DFT results

Compound & Space group & Method & Result \\
\hline
NaSbP2S6 & P21 & r²SCAN+rVV10 & E_form -0.53 eV per atom \\
LiCu2F5 & Cmcm & r2SCAN meta-GGA & computed smallest direct gap 1.44 eV \\
CaGd2Te4 & P2/m & HSE06 hybrid DFT & computed smallest direct gap 1.22 eV \\
ZrGa3 & Pm-3m & r2SCAN meta-GGA & E_form -0.48 eV per atom \\